low quartz (SiO2), substitutional boron impurity at the silicon site next to potassium in an interstitial position, q = 0, point group C1 / PBEsol at r2SCAN's lattice (remark: the structure may be metastable in r2SCAN) / average B–O bond length over 2 bonds to the defect B: 1.437 angstrom